molybdenum mononitride(1 1 0) surface in I4/mmm, 4.0 Å slab; GGA-PBEsol; work function: 3.7 eV [lab value: MoN (phase not stated): work function = 5.33 eV (capacitor top electrode material)]
LaIrSi₃(1 0 0) surface in I4mm, 6.4 Å slab; GGA-PBE; work function: 3.8 eV
zirconium mononitride(101̄0) surface in P6₃/mmc, 11.0 Å slab; GGA-PBEsol; work function: 4.0 eV [lab value: ZrN (Fm-3m): work function = 3.9 eV]
Li3Cd in Fm-3m, (110) surface, 9.3 Å film; PBEsol+D3; work function: 3.3 eV